First-principles data

Q: What does PBEsol give for MgRhRuTi (F-43m)?
A: The K<sub>0</sub> is 182 GPa.

Task: estimate the PET-OMAD-S (machine-learned potential) result for VTi<sub>4</sub>ZrN<sub>6</sub> (P3m1).
Answer: K<sub>0</sub> 270 GPa

Task: estimate the EAM (force field) result for AgAl5 (P-3m1).
Answer: K<sub>0</sub> 87 GPa

Task: estimate the PET-OMat-S (machine-learned potential) result for PdCoMn<sub>4</sub>V<sub>6</sub> (I4/mmm).
Answer: K<sub>0</sub> 204 GPa

Task: estimate the PBEsol result for GaRbCl<sub>3</sub> (C2/m).
Answer: K<sub>0</sub> 8 GPa

Task: estimate the optB88-vdW result for Hf<sub>3</sub>Te<sub>5</sub>Se (R3).
Answer: K<sub>0</sub> 29 GPa

Task: estimate the PBEsol result for CuHg (P-6m2).
Answer: K<sub>0</sub> 104 GPa

Task: estimate the rVV10 result for Mo<sub>3</sub>HfS<sub>6</sub>Te<sub>2</sub> (P3m1).
Answer: K<sub>0</sub> 50 GPa

Q: What does PET-OMAD-S+D3(BJ) (machine-learned potential) give for Rh<sub>4</sub>As<sub>4</sub>Se<sub>3</sub>S (R3)?
A: The K<sub>0</sub> is 151 GPa.

Task: estimate the PBEsol result for Ti<sub>2</sub>Hf<sub>2</sub>CN<sub>3</sub> (Pmm2).
Answer: K<sub>0</sub> 274 GPa

Q: What does EAM (force field) give for Zr<sub>3</sub>Mg (Pmm2)?
A: The K<sub>0</sub> is 104 GPa.

Task: estimate the HSE06 result for GaCu<sub>2</sub>Ti (P4/mmm) (remark: doubtful: it relaxed to a cell whose proportions differ from the given one's by over 8%).
Answer: K<sub>0</sub> 121 GPa

Q: What does AM05 give for Be4Te3O (P-43m)?
A: The K<sub>0</sub> is 76 GPa.

Q: What does PBEsol give for HgZr<sub>2</sub>ScN (P4/mmm)?
A: The K<sub>0</sub> is 148 GPa.

Q: What does PBEsol give for Li<sub>2</sub>AgAsS<sub>4</sub> (I-42m)?
A: The K<sub>0</sub> is 41 GPa.

Task: estimate the PBEsol result for ZrSc7As4 (I-42m).
Answer: K<sub>0</sub> 95 GPa